Computed values

When Hf5ZrC4 [C2/m] is calculated with r²SCAN with the coupling to phonons, the r2SCAN Sommerfeld coefficient is 42.13 mJ/(mol K²).
We ran r²SCAN with the coupling to phonons on AlN2Zr3 [P63/mmc] and found that its r2SCAN Sommerfeld coefficient is 7.82 mJ/(mol K²).
We ran r²SCAN with the coupling to phonons on monoclinic C5Nb6 [C2/m] and found that its r2SCAN Sommerfeld coefficient is 14.63 mJ/(mol K²).
We ran r²SCAN with the coupling to phonons on AgBaIn4 [Cmcm] and found that its r2SCAN Sommerfeld coefficient is 7.35 mJ/(mol K²).
We ran r²SCAN with the coupling to phonons on As2Pd4Sr [Cmmm] and found that its r2SCAN Sommerfeld coefficient is 11.57 mJ/(mol K²).
We ran r²SCAN with the coupling to phonons on Tm2RuZn3 [R-3m] and found that its r2SCAN Sommerfeld coefficient is 9.34 mJ/(mol K²).
We ran r²SCAN with the coupling to phonons on CrSi2-type HfSn2 and found that its r2SCAN Sommerfeld coefficient is 3.65 mJ/(mol K²).
When BrLa4P3 [R-3m] is calculated with r²SCAN with the coupling to phonons, the r2SCAN Sommerfeld coefficient is 12.40 mJ/(mol K²).
When HfTi4N4 [C2/m] is calculated with r²SCAN with the coupling to phonons, the r2SCAN Sommerfeld coefficient is 21.94 mJ/(mol K²).